Calculated properties

Task: estimate the r²SCAN result for aluminum substituting for copper in beta-CuPd (1 in 16).
Answer: substitution energy -2.7 eV

Task: estimate the r²SCAN result for bismuth substituting for arsenic (site 2 of 3) in Al2Ga4PAs5 (#146) (1 in 20).
Answer: lattice constant a 6.912 Å, lattice constant c 19.73 Å, mean distance from the doped site to its 4 nearest neighbours 2.653 Å and change in volume per atom 1.396 %

Q: What does GGA-PBEsol give for a neutral Pd-on-Ni antisite (site 2 of 7) in CoPdNi10 (Imm2) (36-atom cell, from the pure elements)?
A: The formation energy is 0.2 eV.

Q: What does OFR2 give for In2Ca6O (#225) (remark: doubtful)?
A: The density of states within about 0.4 eV of the Fermi level is 0.692 states/eV per atom.

Q: What does r²SCAN+D4 give for a neutral chlorine vacancy defect in Cu2BeCl4 (#121) (35-atom cell, from the pure elements) (remark: doubtful: it includes the strain energy of another functional's geometry)?
A: The formation energy is 4.3 eV.

Q: What does r²SCAN give for InAlGa2As2Sb2 (#12)?
A: The volume is 28 Å³ per atom.

Q: What does HSE give for Sc8SiAs3Te4 (#166)?
A: The density of states within about 0.4 eV of the Fermi level is 0.328 states/eV per atom.

Q: What does HSE give for a (110)-oriented Sn3InSe4 surface (#123) (14.8 Å film)?
A: The theoretical band gap is 0.0 eV.

Task: estimate the HSE12s result for a (110)-oriented full-Heusler BiAuSr2 surface (13.9 Å film).
Answer: theoretical smallest direct gap 0.338 eV

Q: What does GGA-PBEsol give for Be substituting for Fe in L12 Ni3Fe (Pm-3m) (1 in 8)?
A: The lattice constant a is 3.475 Å, the mean distance from the doped site to its 12 nearest neighbours is 2.438 Å and the change in volume per atom is -1.129 %.

Q: What does HSE give for a (100)-oriented Pd2CoFe surface (#139) (7.5 Å film)?
A: The theoretical band gap is 0.0 eV.

Task: estimate the GGA-PBEsol result for Hf2Te (#12).
Answer: formation energy -0.5 eV per atom

Task: estimate the CHGNet 0.3.0 (machine-learned potential) result for a (010)-oriented NiCr4 surface (#69) (3.9 Å film).
Answer: surface energy 2.3 J/m²

Q: What does PET-OMat-S (machine-learned potential) give for HgMgS2 (#33)?
A: The shear modulus (Hill average) is 17.63 GPa, the Young's modulus (Hill average) is 47.58 GPa, the Poisson's ratio (Hill average) is 0.349, the longitudinal speed of sound in a polycrystal is 3.977 km/s, the transverse speed of sound in a polycrystal is 1.914 km/s and the elastic Debye temperature is 219.3 K.

Q: What does LDA give for a nanosheet of BiSeBr (#156) (4 layers) (remark: doubtful)?
A: The electron affinity is 4.7 eV.

Task: estimate the GGA-PBEsol result for cadmium substituting for lanthanum (site 1 of 2) in C-type La2O3 (1 in 16).
Answer: net spin moment of the cell 1 μB and largest spin moment on one atom 0.117 μB

Q: What does r²SCAN give for a neutral indium vacancy defect in GaInNAs (#25) (32-atom cell)?
A: The density of states within about 0.4 eV of the Fermi level is 0.101 states/eV per atom.

Task: estimate the BEEF-vdW result for a neutral hafnium vacancy defect in ZrHfO4 (#109) (48-atom cell).
Answer: net spin moment of the cell 4 μB and largest spin moment on one atom 0.632 μB

Q: What does GGA-PBEsol give for AlBi2ScO6 (#14)?
A: The volume is 12 Å³ per atom.

Task: estimate the GGA-PBEsol result for a (001)-oriented In2Ni2Sr surface (#12) (9.6 Å film).
Answer: work function 4.0 eV

Q: What does r²SCAN+D3(BJ) give for a neutral Te vacancy in HfTiSe2Te2 (P-3m1) (54-atom cell)?
A: The mean outward shift of the defect site's first shell of neighbours is 0.212 Å and the largest shift of a host atom is 0.213 Å.

Task: estimate the HSE result for a (100)-oriented Ni8Pt2Fe surface (#12) (18.5 Å film) (remark: doubtful: the cells may be in different spin or electronic states, so their differences needn't come from the stated change).
Answer: work function 4.5 eV

Task: estimate the LDA result for Ti14AgZn13O42 (#146).
Answer: largest spin moment on one atom 0.383 μB

Task: estimate the GGA-PBEsol result for a (100)-oriented MnSr2O3F surface (#129) (9.5 Å film) (remark: not the ground state).
Answer: density of states within about 0.2 eV of the Fermi level 0.088 states/eV per atom, spin polarisation near the Fermi level 99.99 % and largest spin moment on one atom 3.269 μB

Task: estimate the GGA-PBEsol result for a neutral Rh vacancy in LaRh2CoB (P4/mmm) (30-atom cell).
Answer: density of states within about 0.4 eV of the Fermi level 0.645 states/eV per atom, spin polarisation near the Fermi level -38.01 %, net spin moment of the cell 3.414 μB and largest spin moment on one atom 0.679 μB

Task: estimate the r²SCAN result for GaRu2Sc3 (#123).
Answer: elastic constant C33 180.9 GPa, elastic constant C44 58.95 GPa, Poisson's ratio (Hill average) 0.288, longitudinal speed of sound in a polycrystal 5.600 km/s, transverse speed of sound in a polycrystal 3.057 km/s and elastic Debye temperature 393.9 K

Q: What does r²SCAN give for a (010)-oriented Sc6Te3SeS2 surface (#12) (5.8 Å film)?
A: The density of states within about 0.2 eV of the Fermi level is 0.664 states/eV per atom.

Task: estimate the GGA-PBEsol result for AlCo2W (#123).
Answer: density of states within about 0.2 eV of the Fermi level 0.462 states/eV per atom, mean Fermi velocity 3.941 10⁵ m/s, shear modulus (Hill average) 145.3 GPa, Young's modulus (Hill average) 364.4 GPa, elastic constant C11 466.9 GPa and elastic constant C12 118.7 GPa

Q: What does GGA-PBEsol give for a (001)-oriented SnNb surface (#63) (11.1 Å film)?
A: The work function is 3.8 eV.

Q: What does optB88-vdW give for Ge substituting for Ga in defect stannite ZnGa2Se4 (I-42m) (1 in 10) (remark: doubtful: the moment doesn't fit the electron count, so bands are partly filled on this k-mesh)?
A: The net spin moment of the cell is 0.771 μB and the largest spin moment on one atom is 0.125 μB.

Q: What does r²SCAN+D3(BJ)-ATM give for a (010)-oriented V2NbC surface (#63) (4.4 Å film)?
A: The work function is 3.9 eV.

Q: What does r²SCAN give for Mn2Ge (P63/mmc)?
A: The density of states within about 0.2 eV of the Fermi level is 0.434 states/eV per atom, the spin polarisation near the Fermi level is 14.05 % and the largest spin moment on one atom is 3.136 μB.